DFT results

Ta2NbRuN4 (Pmm2) by PET-OMat-S (machine-learned potential) (remark: without LO-TO splitting) → highest optical phonon frequency at Γ 635 cm-1
Ga$_3$InP$_3$Sb (Pm) by PBEsol (remark: without LO-TO splitting) → highest optical phonon frequency at Γ 343 cm-1
CaSrO$_4$ (C2), biaxial ε$_∥$ = -3%, (001) plane by r2SCAN (remark: without LO-TO splitting) → highest optical phonon frequency at Γ 914 cm-1
Al$_2$Pt$_5$Y (I4/mmm) by r2SCAN (remark: without LO-TO splitting) → highest optical phonon frequency at Γ 354 cm-1
K2NiF4-type Ca$_2$SiO$_4$ (I4/mmm), biaxial ε$_∥$ = -1%, (100) plane by HSE06 (remark: without LO-TO splitting) → highest optical phonon frequency at Γ 779 cm-1
In$_4$PAs$_2$Sb (R3m) by PET-OMat-S (machine-learned potential) (remark: without LO-TO splitting) → highest optical phonon frequency at Γ 288 cm-1
CoRuHfP$_2$ (I$\bar{4}$m2) by PBEsol (remark: without LO-TO splitting) → highest optical phonon frequency at Γ 543 cm-1
MoW$_2$GeC$_4$ (P3m1), biaxial ε$_∥$ = +1%, (11$\bar{2}$0) plane by r2SCAN (remark: without LO-TO splitting) → highest optical phonon frequency at Γ 709 cm-1
AlMn (Pm$\bar{3}$m), +2% (111) biaxial strain, out-of-plane dimension fixed by r2SCAN (remark: without LO-TO splitting) → highest optical phonon frequency at Γ 306 cm-1
TaHfSi$_2$C$_4$ (P3m1) by HSE06 (remark: without LO-TO splitting) → highest optical phonon frequency at Γ 832 cm-1
BiKS$_2$ (R3m), under an applied pressure of 3 GPa by r2SCAN (remark: without LO-TO splitting) → highest optical phonon frequency at Γ 273 cm-1
Sb$_4$O$_2$S$_2$TeSe (Cm), +2% [010] uniaxial strain by PET-OMat-S+D3(BJ) (machine-learned potential) (remark: without LO-TO splitting) → highest optical phonon frequency at Γ 559 cm-1
Bi$_4$CaSrO$_8$ (Cm) by r²SCAN+D3(BJ) (remark: without LO-TO splitting) → highest optical phonon frequency at Γ 684 cm-1
NbCaBa$_2$O$_6$ (C2/m), -4.5% [100] uniaxial strain by r2SCAN (remark: without LO-TO splitting) → highest optical phonon frequency at Γ 764 cm-1
Sn$_2$Pb$_2$SeTe$_3$ (R3m), biaxial ε$_∥$ = -1%, (0001) plane by HSE06 (remark: without LO-TO splitting) → highest optical phonon frequency at Γ 146 cm-1
SnPb$_4$S$_3$Se$_2$ (Imm2) by PBEsol (remark: without LO-TO splitting) → highest optical phonon frequency at Γ 220 cm-1